Computed values

LAK on r2SCAN geometries run on hexagonal GaN (P63mc) with Zn substituting for 2.78% of the Ga atoms (1.2×10²¹ cm⁻³), periodically doped with neutral impurities, r2SCAN cell parameters from before doping, excluding SOC (remark: not checked against measurements) finished: energy of the lowest VBM-derived level in the doped crystal relative to the undoped VBM = -0.295 eV, spectral weight (SW) of the lowest of the levels split from the top of the valence band = 18 %, doping shift ΔEv of the second-lowest-energy component of the split VB edge = 0.158 eV, spectral weight of the second-lowest VBM-derived level = 80 %